Computed values

At the HSE level, Re on Ga's site in wurtzite GaN (space group P63mc) (charge +2, spin 1, about C3v symmetry, nucleus: Ga with 4 N at 1.92 to 2.04 Å, 3.21 Å from the atom with the most spin, mean of 3 alike) shows a ⁶⁹Ga quadrupole coupling constant of 31.5 MHz, an asymmetry parameter η of 0.28, a net unpaired spin inside the atomic Voronoi polyhedron of 0.014 electrons, an integrated s spin density inside the atomic PAW sphere of 0.005 electrons, a p-projected spin magnetization within the atom's PAW sphere of 0.010 electrons and a d contribution to the site's PAW-sphere spin magnetisation of 0.002 electrons.